First-principles data

CdBr2, sheet, on the lattice of CdCl2
functional: PBEsol
m_h* (harmonic average over directions): 0.647 mₑ

Ca2F6Sr (I4/mmm, tetragonal), under biaxial strain of -1% in the (001) plane
functional: r2SCAN+D3(BJ)
m_h* (harmonic average over directions): 2.083 mₑ
ΔE vs. the undeformed cell: 1.544 meV atom⁻¹
average in-plane stress (σ_xx + σ_yy)/2 (tensile > 0): -1.773 GPa

2H-germanium, 1.5 GPa
functional: PET-MAD-S 1.6 (machine-learned potential)
relative enthalpy ΔH (vs. diamond structure): 18.47 meV atom⁻¹

MgO6Sn2Zn (Cm, monoclinic)
functional: HSE06@PBE
computed bandgap energy: 3.35 eV

Bi8InLiTe14 (P2/m, monoclinic), uniaxial strain ∥ [010]: -3%
functional: PET-OMat-S+D3(BJ) (machine-learned potential)
atomic volume: 31.9 A^3/atom

Bi2TiAlO6 (P4/mmm)
functional: PBE
atomic volume: 11.8 A^3/atom

LiZn7 (P-6m2)
functional: MACE-MPA-0 (machine-learned potential)
B_0: 58 GPa

ZrTi3Si4 (Pm)
functional: PBE
cell length a: 5.099 Å
b: 3.688 Å
c-axis lattice parameter: 6.674 Å
crystallographic density D_x: 4.594 g/cm3
average distance from each atom to its closest neighbor: 2.518 Å
angle β between the conventional lattice vectors a and c: 90.61 deg

AlBiO3 (P4mm, tetragonal)
functional: PBE
computed bandgap energy: 1.84 eV

Br8Ge3Sn (P-6m2, hexagonal)
functional: LDA
ΔH_f: -0.76 eV per atom

AlB5N4Sb2 (P3m1, trigonal)
functional: r2SCAN+rVV10
ΔH_f: 0.37 eV per atom

gallium telluride, sheet, uniaxial strain of +6% in the sheet plane, transverse to the shortest primitive vector
functional: WC
m_h* (harmonic average over directions): 1.320 mₑ